DFT results

At the DFT-HSE06 level, MgCd2Y3Au2Ag in Ama2 (remark: doubtful: it includes the strain energy of another functional's geometry) shows a relative energy vs. the Amm2 ordering with 67% heteroatomic pairs of 2.408 meV atom⁻¹.